Crystal, Symmetry, Theory, V/N [Å³/atom]
CsRh3Se5, C2/m, r2SCAN+rVV10, 22